Compound & Functional & Remark & Density ρ [g/cm3] \\
\hline
amorphous TiO$_2$/Al$_2$O$_3$-doped SiO$_2$ (7.2 mol% TiO$_2$ and 2.6 mol% Al$_2$O$_3$) & r2SCAN+rVV10 & a learned potential made the glass & 2.32 \\